DFT (PBEsol) gives BiKNa$_{2}$ [No. 225] (at the lattice parameters of KNa$_{2}$Sb) (remark: doubtful: the gap is so narrow that the bands may be crossed or inverted) a calculated smallest direct gap of 0.142 eV. hybrid DFT (HSE06) predicts that TaPdGe [P-6m2] (remark: doubtful: it includes the strain energy of another functional's geometry) has a formation energy of -0.41 eV/atom. SevenNet-0 (machine-learned potential) predicts that Ir$_{3}$Zn [No. 47] has a formation energy of -0.04 eV/atom. SCAN gives CoFeGaV [No. 216] ((001)-plane biaxial strain: +0.8%) (remark: doubtful) a net magnetic moment of 0.25 μB/atom. DFT (PBEsol) gives MgZnIn4O8 [F-43m] a formation energy of -1.75 eV/atom. HSE06+SOC predicts that F$_{6}$GaInMn [No. 149] ((0001)-plane biaxial strain: +3%) has a calculated band gap of 4.47 eV. DFT (PBEsol) predicts that Mo$_{2}$Si$_{6}$W [No. 21] (remark: without LO-TO splitting) has a highest zone-center phonon frequency of 421 cm-1. PET-OMAD-S (machine-learned potential) predicts that AuGa$_{2}$Zr [No. 123] has a bulk modulus of 117 GPa.